C5H5BO4 [P2_1/c] / r2SCAN+D3(BJ)-ATM / direction-averaged hole mass mh (harmonic mean) 2.401 m0
LaCoGa2 [Cmcm] / PET-OMat-S (machine-learned potential) (remark: without LO-TO splitting) / top zone-centre optical mode 218 cm⁻¹